Calculated properties

ScAsO3 (R3m), (12-32) surface plane / r²SCAN / γ_surf 0.87 J m-2
V2GeC MAX phase, (10-11) surface plane / r²SCAN / γ_surf 2.05 J m-2
Ca3MoO6 (R-3), (01-12) surface / r²SCAN / γ_surf 1.05 J m-2
AgPtO2 (P2/m), (100) surface / r²SCAN (remark: may be polar) / γ_surf 0.95 J m-2
AlNaK2O3 (C2/m), (20-1) surface plane / r²SCAN / γ_surf 0.53 J m-2
Ga2TaZr3N2 (P3m1), (10-10) surface plane / r²SCAN / γ_surf 1.52 J m-2
MnZnCdTe3 (Imm2), (116) surface plane / r²SCAN / γ_surf 0.32 J m-2
Tl3S2 (Pm), (101) surface / r²SCAN+rVV10 (remark: perhaps lowered by a distortion) / γ_surf 0.38 J m-2